CuI + I⁺ dissociation channel of isolated CuI2⁺; ωB97M-V//ωB97X-D3(BJ) (remark: not checked against measurements; the double hybrid and the other functionals disagree; includes a large, rough spin-orbit shift; a ground state's spin is unsure); ΔE of dissociation at 0 K: 3.15 eV
gas-phase dissociation i-C4H10⁺ → tBu⁺ + H, parent molecule: isobutane; ωB97M-V//ωB97X-D3(BJ) (remark: not checked against measurements); ΔE of dissociation at 0 K: 0.43 eV
gas-phase dissociation c-C4F7⁻ → C4F6⁻ (SMILES FC1(F)[C]C(F)(F)C1(F)F) + F, parent molecule: heptafluorocyclobutyl radical; ωB97M-V//ωB97X-D3(BJ) (remark: not checked against measurements); ΔE of dissociation at 0 K: 5.29 eV
gas-phase dissociation InCpMe⁺ → InCp⁺ + CH3; ωB97M-V//ωB97X-D3(BJ) (remark: not checked against measurements); ΔE of dissociation at 0 K: 2.24 eV
the gas-phase dissociation SeHF⁺ → SeH + F⁺; ωB97M-V//ωB97X-D3(BJ) (remark: not checked against measurements); ΔE of dissociation at 0 K: 10.88 eV
gas-phase dissociation AlMe3(SMe2)⁻ (in loosely held pieces) → AlMe3⁻ + Me2S; ωB97M-V//ωB97X-D3(BJ) (remark: not checked against measurements); ΔE of dissociation at 0 K: 1.19 eV
the gas-phase dissociation Sn(NEtMe)4⁻ → Sn(NEtMe)3⁻ + NEtMe; ωB97M-V//ωB97X-D3(BJ) (remark: not checked against measurements); ΔE of dissociation at 0 K: 0.45 eV
gas-phase dissociation WF5(NEt2)⁺ → WF4(NEt2) + F⁺; ωB97M-V//ωB97X-D3(BJ) (remark: not checked against measurements; the ion is at best metastable); ΔE of dissociation at 0 K: 12.79 eV
gas-phase dissociation ClO2F⁺ (in loosely held pieces) → ClO2⁺ + F; ωB97M-V//ωB97X-D3(BJ) (remark: not checked against measurements); ΔE of dissociation at 0 K: 0.13 eV
gas-phase dissociation PMe2(OSiMe3)⁺ → PMe2 + OSiMe3⁺ (rearranged); ωB97M-V//ωB97X-D3(BJ) (remark: not checked against measurements); ΔE of dissociation at 0 K: 2.84 eV
the gas-phase dissociation AlF2Cl⁻ → AlF2⁻ + Cl; ωB97M-V//ωB97X-D3(BJ) (remark: not checked against measurements); ΔE of dissociation at 0 K: 3.95 eV
the gas-phase dissociation SbO2Br⁻ → SbO2⁻ + Br; ωB97M-V//ωB97X-D3(BJ) (remark: not checked against measurements); ΔE of dissociation at 0 K: 1.86 eV